Relaxed structures from a DFT study of Mn on Os's site at the I2 stacking fault on (0001) in Os (P63/mmc)

They can include metastable forms and reference structures, such as a clean host or a free molecule. Learned potentials proposed many of the starting structures, and made any amorphous part.

A guest at one site (MnOs143, net moment 2.1 μB), relaxed in r2SCAN:
144
Lattice="8.2144 -4.7426 0 0 9.4852 0 -1.3691 -0.7904 25.9871" pbc="T T T"
Os 6.85 -3.95 2.116
Os 2.733 -1.579 2.116
Os 5.475 -1.581 2.115
Mn 1.369 0.791 2.119
Os 4.101 0.793 2.116
Os 6.844 0.79 2.116
Os -0.001 3.156 2.116
Os 2.737 3.155 2.116
Os 5.476 3.161 2.115
Os 1.368 5.532 2.115
Os 4.106 5.532 2.116
Os 0.004 7.907 2.116
Os 4.107 -2.372 4.275
Os 6.85 -2.375 4.269
Os 0.006 0.004 4.283
Os 2.73 0.004 4.282
Os 5.476 -0.001 4.275
Os 1.368 2.362 4.282
Os 4.102 2.368 4.269
Os 6.843 2.371 4.275
Os 0 4.743 4.275
Os 2.737 4.743 4.275
Os 5.475 4.741 4.275
Os 1.368 7.119 4.269
Os 6.846 -3.951 6.445
Os 2.738 -1.581 6.446
Os 5.478 -1.582 6.439
Os 1.369 0.791 6.436
Os 4.107 0.791 6.445
Os 6.846 0.791 6.444
Os 0 3.162 6.446
Os 2.739 3.161 6.445
Os 5.476 3.161 6.44
Os 1.369 5.535 6.439
Os 4.108 5.533 6.444
Os 0.001 7.904 6.445
Os 4.109 -2.371 8.583
Os 6.846 -2.371 8.58
Os 0.001 0 8.584
Os 2.739 0.001 8.585
Os 5.477 0.001 8.584
Os 1.37 2.372 8.585
Os 4.108 2.372 8.58
Os 6.847 2.372 8.583
Os 0.001 4.744 8.583
Os 2.739 4.743 8.584
Os 5.477 4.743 8.583
Os 1.37 7.115 8.58
Os 6.843 -3.958 10.748
Os 2.737 -1.582 10.749
Os 5.47 -1.581 10.744
Os 1.363 0.787 10.738
Os 4.105 0.785 10.748
Os 6.84 0.787 10.744
Os -0.002 3.161 10.749
Os 2.732 3.162 10.748
Os 5.474 3.161 10.746
Os 1.366 5.528 10.744
Os 4.102 5.53 10.744
Os -0.006 7.905 10.748
Os 5.483 -3.159 13.002
Os 1.376 -0.793 13.001
Os 4.11 -0.789 12.998
Os 6.851 -0.791 13
Os 0.001 1.588 13.001
Os 2.744 1.584 13.002
Os 5.478 1.586 12.999
Os 1.372 3.953 12.998
Os 4.112 3.952 12.999
Os 6.847 3.953 12.998
Os 0.005 6.328 13.002
Os 2.74 6.329 13
Os 4.106 -2.372 15.162
Os 6.844 -2.372 15.161
Os -0.001 -0.001 15.165
Os 2.737 0 15.162
Os 5.475 -0.001 15.162
Os 1.368 2.37 15.162
Os 4.106 2.371 15.162
Os 6.845 2.371 15.161
Os -0.001 4.742 15.162
Os 2.737 4.742 15.162
Os 5.475 4.742 15.161
Os 1.368 7.114 15.161
Os 5.476 -3.162 17.304
Os 1.369 -0.79 17.301
Os 4.107 -0.791 17.302
Os 6.845 -0.79 17.303
Os 0 1.58 17.301
Os 2.738 1.581 17.304
Os 5.476 1.58 17.302
Os 1.369 3.952 17.302
Os 4.107 3.953 17.302
Os 6.845 3.952 17.3
Os -0.001 6.323 17.304
Os 2.738 6.323 17.303
Os 4.108 -2.371 19.472
Os 6.846 -2.371 19.469
Os 0.001 0 19.478
Os 2.739 0.001 19.469
Os 5.477 0.001 19.473
Os 1.37 2.371 19.469
Os 4.108 2.372 19.471
Os 6.847 2.372 19.47
Os 0.001 4.743 19.472
Os 2.739 4.743 19.473
Os 5.478 4.743 19.47
Os 1.369 7.114 19.469
Os 5.477 -3.161 21.637
Os 1.371 -0.79 21.631
Os 4.108 -0.79 21.631
Os 6.846 -0.79 21.632
Os 0.001 1.582 21.631
Os 2.739 1.581 21.637
Os 5.477 1.581 21.632
Os 1.37 3.953 21.631
Os 4.108 3.953 21.632
Os 6.846 3.952 21.631
Os 0.001 6.324 21.637
Os 2.739 6.324 21.632
Os 4.108 -2.372 23.791
Os 6.845 -2.371 23.785
Os 0 0 23.794
Os 2.738 0 23.785
Os 5.476 0 23.788
Os 1.369 2.371 23.785
Os 4.107 2.371 23.791
Os 6.846 2.371 23.786
Os 0 4.743 23.791
Os 2.738 4.743 23.788
Os 5.476 4.743 23.786
Os 1.369 7.113 23.785
Os -1.362 -0.786 25.94
Os 1.361 -0.786 25.941
Os 4.108 -0.791 25.948
Os 6.846 -0.79 25.948
Os 0 1.572 25.941
Os 5.475 1.581 25.948
Os 1.369 3.953 25.948
Os 4.107 3.951 25.948
Os 2.739 6.323 25.948
Os 5.482 -3.165 25.953
Os 2.733 1.578 25.953
Os 0 6.33 25.953

A guest at one site (MnOs143, net moment 2.7 μB), relaxed in r2SCAN:
144
Lattice="8.2144 -4.7426 0 0 9.4852 0 -1.3691 -0.7904 25.9871" pbc="T T T"
Os 6.845 -3.953 2.114
Os 2.737 -1.581 2.113
Os 5.476 -1.582 2.117
Os 1.368 0.79 2.125
Os 4.106 0.79 2.114
Os 6.844 0.79 2.117
Os -0.001 3.161 2.113
Os 2.737 3.161 2.114
Os 5.475 3.161 2.116
Os 1.368 5.533 2.117
Os 4.106 5.532 2.117
Os 0 7.904 2.114
Os 4.107 -2.372 4.276
Os 6.844 -2.371 4.283
Os -0.001 0 4.274
Os 2.738 -0.001 4.274
Os 5.476 -0.001 4.275
Os 1.368 2.371 4.274
Os 4.106 2.371 4.283
Os 6.844 2.37 4.276
Os -0.001 4.742 4.276
Os 2.738 4.743 4.275
Os 5.474 4.742 4.276
Os 1.368 7.113 4.283
Os 6.848 -3.953 6.44
Os 2.738 -1.578 6.44
Os 1.369 0.79 6.447
Os 4.105 0.789 6.441
Os 6.846 0.791 6.444
Os 0.002 3.16 6.44
Os 2.736 3.161 6.441
Os 4.107 5.533 6.444
Os 0 7.907 6.44
Os 5.478 -1.582 6.452
Os 5.475 3.161 6.45
Os 1.369 5.535 6.452
Os 4.109 -2.372 8.58
Os 6.857 -2.377 8.595
Os 0.009 0.005 8.585
Os 2.731 0.005 8.587
Os 5.479 0.001 8.58
Os 1.37 2.362 8.587
Os 4.098 2.366 8.594
Os 6.846 2.371 8.58
Os 0 4.744 8.58
Os 2.74 4.745 8.58
Os 5.476 4.743 8.58
Os 1.37 7.127 8.595
Os 6.811 -3.967 10.749
Os 2.762 -1.601 10.749
Os 5.467 -1.581 10.744
Os 4.132 0.775 10.75
Os 6.841 0.789 10.74
Os -0.006 3.192 10.749
Os 2.738 3.191 10.75
Os 5.478 3.163 10.744
Os 1.364 5.525 10.744
Os 4.103 5.53 10.74
Os -0.029 7.882 10.749
Mn 1.364 0.788 10.774
Os 5.497 -3.152 13.002
Os 1.373 -0.811 13.008
Os 4.096 -0.781 12.988
Os 6.851 -0.805 13.002
Os -0.016 1.595 13.008
Os 2.76 1.594 13.007
Os 5.465 1.59 13.002
Os 1.372 3.938 12.988
Os 4.109 3.938 13.002
Os 6.864 3.963 12.99
Os 0.019 6.336 13.002
Os 2.728 6.335 13.002
Os 4.108 -2.372 15.162
Os 6.846 -2.372 15.159
Os 0.001 0.001 15.159
Os 2.735 0.001 15.159
Os 5.476 -0.002 15.162
Os 1.368 2.369 15.159
Os 4.105 2.37 15.159
Os 6.843 2.371 15.162
Os 0 4.743 15.162
Os 2.737 4.743 15.162
Os 5.475 4.741 15.162
Os 1.369 7.114 15.159
Os 5.476 -3.162 17.301
Os 1.369 -0.789 17.303
Os 4.106 -0.79 17.297
Os 6.845 -0.79 17.301
Os 0.001 1.58 17.303
Os 2.736 1.58 17.304
Os 5.476 1.58 17.301
Os 1.369 3.951 17.297
Os 4.107 3.953 17.301
Os 6.847 3.953 17.297
Os -0.001 6.323 17.301
Os 2.739 6.323 17.301
Os 4.108 -2.371 19.472
Os 6.846 -2.371 19.468
Os 0 0 19.473
Os 2.739 0 19.471
Os 5.477 0 19.472
Os 1.37 2.372 19.471
Os 4.108 2.372 19.468
Os 6.846 2.372 19.471
Os 0.001 4.743 19.472
Os 2.738 4.743 19.472
Os 5.478 4.743 19.471
Os 1.37 7.114 19.468
Os 5.477 -3.161 21.632
Os 1.37 -0.79 21.632
Os 4.108 -0.79 21.628
Os 6.846 -0.79 21.63
Os 0.001 1.581 21.632
Os 2.739 1.581 21.633
Os 5.477 1.581 21.63
Os 1.37 3.953 21.628
Os 4.108 3.953 21.63
Os 6.846 3.953 21.629
Os 0.001 6.324 21.632
Os 2.739 6.324 21.63
Os 4.108 -2.371 23.787
Os 6.845 -2.371 23.784
Os 0 0 23.79
Os 2.739 0 23.786
Os 5.476 0 23.788
Os 1.369 2.372 23.786
Os 4.107 2.371 23.785
Os 6.845 2.371 23.786
Os 0 4.743 23.787
Os 2.738 4.743 23.788
Os 5.476 4.743 23.786
Os 1.369 7.114 23.784
Os 5.476 -3.162 25.949
Os 1.369 -0.791 25.945
Os 4.107 -0.79 25.947
Os 6.845 -0.79 25.948
Os 0 1.581 25.945
Os 2.737 1.58 25.949
Os 5.476 1.581 25.948
Os 1.369 3.952 25.947
Os 4.107 3.952 25.948
Os 6.846 3.952 25.944
Os 0 6.324 25.949
Os 2.738 6.323 25.948

A guest at one site (MnOs143, net moment 2 μB), relaxed in r2SCAN:
144
Lattice="8.2144 -4.7426 0 0 9.4852 0 -1.3691 -0.7904 25.9871" pbc="T T T"
Os 6.844 -3.952 2.116
Os 2.736 -1.581 2.122
Os 5.475 -1.581 2.116
Os 1.369 0.79 2.116
Os 4.106 0.79 2.116
Os 6.845 0.79 2.115
Os -0.001 3.16 2.122
Os 2.738 3.161 2.116
Os 5.477 3.162 2.123
Os 1.368 5.532 2.116
Os 4.107 5.533 2.115
Os -0.001 7.903 2.116
Os 4.105 -2.371 4.281
Os 6.845 -2.37 4.273
Os -0.001 -0.001 4.285
Os 2.739 -0.001 4.273
Os 5.476 0 4.277
Os 1.369 2.372 4.273
Os 4.107 2.371 4.281
Os 6.844 2.37 4.274
Os -0.001 4.741 4.281
Os 2.737 4.742 4.277
Os 5.474 4.742 4.274
Os 1.37 7.113 4.273
Os 6.854 -3.957 6.434
Os 2.731 -1.577 6.449
Os 5.476 -1.58 6.446
Os 1.362 0.786 6.433
Os 4.108 0.79 6.446
Os 6.845 0.79 6.446
Os 0 3.154 6.449
Os 2.738 3.162 6.446
Os 5.484 3.166 6.449
Os 1.37 5.533 6.446
Os 4.107 5.533 6.446
Os 0 7.914 6.434
Os 4.107 -2.37 8.584
Os 6.853 -2.376 8.585
Mn 0 0 8.597
Os 2.73 -0.003 8.585
Os 5.477 0.001 8.585
Os 1.362 2.366 8.585
Os 4.109 2.373 8.583
Os 6.848 2.382 8.585
Os 0.001 4.742 8.584
Os 2.739 4.743 8.585
Os 5.487 4.74 8.585
Os 1.369 7.123 8.585
Os 2.725 -1.581 10.738
Os 5.474 -1.591 10.743
Os 4.097 0.795 10.744
Os 6.849 0.791 10.744
Os -0.006 3.15 10.738
Os 2.737 3.151 10.744
Os 5.478 3.163 10.738
Os 1.359 5.536 10.743
Os 4.11 5.536 10.744
Os 6.83 -3.946 10.765
Os 1.38 0.797 10.766
Os -0.002 7.887 10.765
Os 5.483 -3.165 12.986
Os 1.366 -0.783 12.999
Os 4.119 -0.787 13.003
Os 6.846 -0.78 13.002
Os 0.005 1.574 12.999
Os 2.731 1.577 12.985
Os 5.479 1.576 13.002
Os 1.378 3.961 13.003
Os 4.104 3.957 13.002
Os 6.856 3.958 13.002
Os 0.001 6.331 12.986
Os 2.747 6.318 13.002
Os 4.105 -2.371 15.162
Os 6.843 -2.372 15.162
Os -0.001 -0.001 15.164
Os 2.738 0 15.161
Os 5.475 -0.001 15.157
Os 1.369 2.371 15.161
Os 4.107 2.371 15.162
Os 6.845 2.37 15.161
Os -0.001 4.74 15.162
Os 2.737 4.742 15.157
Os 5.475 4.743 15.161
Os 1.367 7.112 15.162
Os 5.476 -3.161 17.3
Os 1.37 -0.792 17.301
Os 4.107 -0.791 17.304
Os 6.845 -0.791 17.303
Os -0.001 1.582 17.301
Os 2.738 1.581 17.299
Os 5.476 1.581 17.301
Os 1.369 3.952 17.304
Os 4.107 3.952 17.301
Os 6.844 3.951 17.303
Os 0 6.323 17.3
Os 2.738 6.323 17.303
Os 4.108 -2.371 19.471
Os 6.846 -2.371 19.473
Os 0 0 19.469
Os 2.739 0.001 19.47
Os 5.477 0 19.467
Os 1.37 2.371 19.47
Os 4.109 2.372 19.472
Os 6.846 2.372 19.471
Os 0.001 4.743 19.471
Os 2.739 4.743 19.467
Os 5.478 4.743 19.471
Os 1.37 7.115 19.473
Os 5.477 -3.161 21.629
Os 1.37 -0.79 21.63
Os 4.108 -0.79 21.632
Os 6.846 -0.79 21.631
Os 0.001 1.581 21.63
Os 2.739 1.581 21.629
Os 5.477 1.581 21.63
Os 1.37 3.953 21.632
Os 4.108 3.953 21.63
Os 6.846 3.953 21.637
Os 0.001 6.324 21.629
Os 2.739 6.324 21.631
Os 4.107 -2.371 23.787
Os 6.845 -2.371 23.789
Os 0.001 0 23.784
Os 2.738 0 23.787
Os 5.476 0 23.785
Os 1.369 2.371 23.787
Os 4.108 2.372 23.789
Os 6.846 2.371 23.785
Os 0 4.742 23.787
Os 2.738 4.743 23.785
Os 5.476 4.743 23.785
Os 1.369 7.114 23.789
Os 5.477 -3.161 25.945
Os 1.369 -0.791 25.945
Os 4.107 -0.79 25.949
Os 6.845 -0.791 25.949
Os -0.001 1.581 25.945
Os 2.739 1.581 25.948
Os 5.476 1.582 25.945
Os 1.369 3.952 25.949
Os 4.108 3.951 25.945
Os 0 6.324 25.945
Os 2.738 6.324 25.949
Os 6.845 3.952 25.954

A guest at one site (MnOs143, net moment 1.7 μB), relaxed in r2SCAN:
144
Lattice="8.2144 -4.7426 0 0 9.4852 0 -1.3691 -0.7904 25.9871" pbc="T T T"
Os 6.845 -3.953 2.117
Os 2.737 -1.581 2.116
Os 5.476 -1.582 2.12
Os 1.368 0.79 2.124
Os 4.106 0.79 2.117
Os 6.844 0.79 2.116
Os -0.001 3.161 2.116
Os 2.737 3.161 2.117
Os 5.475 3.161 2.119
Os 1.368 5.533 2.12
Os 4.106 5.532 2.116
Os -0.001 7.904 2.117
Os 4.108 -2.372 4.277
Os 6.849 -2.374 4.281
Os 0.007 0.004 4.272
Os 2.728 0.004 4.272
Os 5.476 -0.001 4.277
Os 1.368 2.361 4.272
Os 4.102 2.368 4.281
Os 6.843 2.371 4.277
Os 0 4.743 4.277
Os 2.737 4.743 4.277
Os 5.475 4.741 4.277
Os 1.368 7.119 4.281
Os 6.851 -3.949 6.444
Os 2.735 -1.58 6.445
Os 5.477 -1.581 6.444
Os 4.103 0.793 6.444
Os 6.846 0.791 6.445
Os -0.001 3.158 6.445
Os 2.738 3.156 6.444
Os 5.476 3.162 6.445
Os 1.369 5.533 6.444
Os 4.108 5.533 6.445
Os 0.005 7.907 6.444
Mn 1.372 0.792 6.452
Os 4.11 -2.371 8.583
Os 6.851 -2.373 8.578
Os 0.012 0.007 8.585
Os 2.727 0.007 8.584
Os 5.478 -0.001 8.584
Os 1.37 2.358 8.584
Os 4.105 2.37 8.578
Os 6.845 2.372 8.584
Os 0.002 4.745 8.583
Os 2.738 4.745 8.584
Os 5.476 4.742 8.584
Os 1.37 7.119 8.578
Os 6.841 -3.962 10.747
Os 2.741 -1.58 10.747
Os 5.469 -1.581 10.74
Os 1.364 0.787 10.736
Os 4.104 0.781 10.746
Os 6.84 0.787 10.745
Os 0.002 3.163 10.747
Os 2.728 3.164 10.746
Os 5.476 3.162 10.742
Os 1.365 5.526 10.74
Os 4.102 5.53 10.745
Os -0.01 7.905 10.747
Os 5.485 -3.159 12.999
Os 1.374 -0.795 13.002
Os 4.109 -0.787 12.997
Os 6.852 -0.792 12.998
Os -0.002 1.587 13.002
Os 2.748 1.587 13.003
Os 5.476 1.584 12.997
Os 1.373 3.952 12.997
Os 4.109 3.951 12.997
Os 6.851 3.955 12.997
Os 0.007 6.33 12.999
Os 2.74 6.33 12.998
Os 4.106 -2.372 15.161
Os 6.844 -2.372 15.161
Os -0.001 0 15.161
Os 2.737 -0.001 15.16
Os 5.476 -0.001 15.162
Os 1.368 2.371 15.16
Os 4.107 2.371 15.161
Os 6.844 2.37 15.161
Os -0.001 4.742 15.161
Os 2.737 4.743 15.162
Os 5.475 4.742 15.161
Os 1.368 7.113 15.161
Os 5.476 -3.162 17.302
Os 1.369 -0.79 17.302
Os 4.107 -0.791 17.301
Os 6.845 -0.79 17.302
Os 0 1.58 17.302
Os 2.737 1.58 17.302
Os 5.476 1.58 17.301
Os 1.369 3.952 17.301
Os 4.107 3.952 17.301
Os 6.845 3.952 17.301
Os -0.001 6.323 17.302
Os 2.738 6.323 17.302
Os 4.108 -2.371 19.471
Os 6.846 -2.371 19.47
Os 0.001 0 19.475
Os 2.739 0.001 19.47
Os 5.477 0 19.471
Os 1.37 2.372 19.47
Os 4.108 2.372 19.47
Os 6.846 2.372 19.471
Os 0.001 4.743 19.471
Os 2.739 4.743 19.471
Os 5.477 4.743 19.471
Os 1.37 7.114 19.47
Os 5.477 -3.161 21.632
Os 1.37 -0.79 21.631
Os 4.108 -0.79 21.632
Os 6.846 -0.79 21.631
Os 0.001 1.582 21.631
Os 2.739 1.581 21.632
Os 5.477 1.581 21.631
Os 1.37 3.953 21.632
Os 4.108 3.953 21.631
Os 6.846 3.953 21.63
Os 0.001 6.324 21.632
Os 2.739 6.324 21.631
Os 4.107 -2.371 23.788
Os 6.845 -2.371 23.786
Os 0 0 23.792
Os 2.738 0 23.786
Os 5.476 0 23.788
Os 1.369 2.371 23.786
Os 4.107 2.371 23.788
Os 6.846 2.372 23.786
Os 0 4.743 23.788
Os 2.738 4.743 23.788
Os 5.477 4.743 23.786
Os 1.369 7.114 23.786
Os 1.37 -0.791 25.948
Os 4.107 -0.791 25.949
Os 6.845 -0.79 25.949
Os 0 1.582 25.948
Os 5.476 1.581 25.948
Os 1.369 3.952 25.949
Os 4.107 3.952 25.948
Os 6.845 3.952 25.948
Os 2.738 6.323 25.949
Os 5.477 -3.162 25.952
Os 2.737 1.58 25.952
Os 0 6.324 25.952

A guest at one site (MnOs143, net moment 1.9 μB), relaxed in r2SCAN:
144
Lattice="8.2144 -4.7426 0 0 9.4852 0 -1.3691 -0.7904 25.9871" pbc="T T T"
Os 6.853 -3.957 2.119
Os 2.733 -1.579 2.109
Os 5.474 -1.582 2.115
Os 1.36 0.785 2.12
Os 4.107 0.792 2.115
Os 6.845 0.789 2.115
Os -0.001 3.156 2.109
Os 2.739 3.161 2.115
Os 5.48 3.164 2.109
Os 1.367 5.532 2.115
Os 4.106 5.534 2.115
Os -0.001 7.913 2.119
Os 4.106 -2.371 4.271
Os 6.845 -2.372 4.277
Os -0.001 0 4.267
Os 2.737 0 4.276
Os 5.476 0 4.274
Os 1.368 2.371 4.276
Os 4.107 2.371 4.272
Os 6.845 2.371 4.276
Os -0.001 4.741 4.271
Os 2.737 4.742 4.274
Os 5.475 4.742 4.276
Os 1.368 7.114 4.277
Os 6.845 -3.952 6.444
Os 2.738 -1.581 6.44
Os 5.477 -1.58 6.443
Os 1.37 0.791 6.444
Os 4.108 0.79 6.443
Os 6.846 0.791 6.443
Os 0 3.162 6.44
Os 2.738 3.162 6.443
Os 5.477 3.162 6.44
Os 1.37 5.533 6.443
Os 4.108 5.533 6.443
Os 0 7.904 6.444
Os 4.108 -2.371 8.584
Os 6.846 -2.371 8.586
Os 0.001 0.001 8.58
Os 2.739 0 8.585
Os 5.477 0.001 8.583
Os 1.37 2.372 8.585
Os 4.108 2.372 8.584
Os 6.846 2.372 8.585
Os 0.001 4.743 8.584
Os 2.739 4.743 8.583
Os 5.477 4.743 8.585
Os 1.37 7.115 8.586
Os 6.84 -3.953 10.747
Os 2.733 -1.583 10.744
Os 5.472 -1.583 10.745
Os 1.366 0.789 10.749
Os 4.103 0.788 10.745
Os 6.842 0.789 10.746
Os -0.005 3.159 10.744
Os 2.734 3.159 10.745
Os 5.471 3.159 10.744
Os 1.365 5.531 10.745
Os 4.104 5.531 10.746
Os -0.003 7.9 10.747
Os 5.48 -3.159 12.999
Os 1.373 -0.787 13
Os 4.112 -0.787 13.001
Os 6.849 -0.787 13.001
Os 0.005 1.582 13
Os 2.741 1.582 12.999
Os 5.481 1.582 13
Os 1.374 3.955 13.001
Os 4.111 3.956 13
Os 6.85 3.955 13.006
Os 0.004 6.325 12.999
Os 2.743 6.325 13.001
Os 4.106 -2.372 15.163
Os 6.844 -2.372 15.163
Os -0.001 -0.001 15.161
Os 2.737 0 15.163
Os 5.475 -0.001 15.162
Os 1.368 2.371 15.163
Os 4.107 2.371 15.163
Os 6.844 2.371 15.161
Os -0.001 4.741 15.163
Os 2.737 4.742 15.162
Os 5.475 4.742 15.161
Os 1.368 7.113 15.163
Os 5.476 -3.162 17.301
Os 1.368 -0.791 17.301
Os 4.107 -0.791 17.303
Os 6.845 -0.791 17.303
Os -0.001 1.581 17.301
Os 2.738 1.581 17.303
Os 5.476 1.581 17.301
Os 1.369 3.952 17.303
Os 4.107 3.952 17.301
Os 6.845 3.952 17.308
Os 0 6.323 17.301
Os 2.737 6.323 17.303
Os 4.108 -2.371 19.472
Os 6.846 -2.372 19.477
Os 0.002 0.001 19.471
Os 2.739 0.001 19.472
Os 5.477 0.001 19.472
Os 1.37 2.372 19.472
Os 4.109 2.372 19.476
Os 6.846 2.371 19.471
Os 0.001 4.743 19.472
Os 2.739 4.743 19.472
Os 5.476 4.744 19.471
Os 1.369 7.115 19.477
Os 5.477 -3.161 21.631
Os 1.37 -0.79 21.631
Os 4.108 -0.79 21.631
Os 6.846 -0.791 21.636
Os 0.001 1.582 21.631
Os 2.74 1.582 21.636
Os 5.477 1.581 21.631
Os 1.37 3.953 21.631
Os 4.108 3.953 21.631
Os 6.846 3.953 21.638
Os 0.001 6.324 21.631
Os 2.738 6.325 21.636
Os 4.106 -2.371 23.787
Os 6.845 -2.377 23.793
Os -0.008 -0.005 23.781
Os 2.739 0.001 23.787
Os 5.477 -0.001 23.787
Os 1.371 2.372 23.787
Os 4.112 2.374 23.793
Os 6.846 2.382 23.782
Os 0 4.741 23.787
Os 2.737 4.744 23.787
Os 5.485 4.738 23.782
Os 1.364 7.117 23.793
Os 5.48 -3.163 25.947
Os 1.365 -0.793 25.947
Os 4.107 -0.79 25.947
Os 6.845 -0.79 25.947
Os -0.005 1.578 25.947
Os 2.738 1.581 25.947
Os 5.476 1.586 25.947
Os 4.111 3.95 25.947
Os 1.369 3.952 25.947
Os 0.001 6.327 25.947
Os 2.738 6.324 25.947
Mn 6.843 3.951 25.951
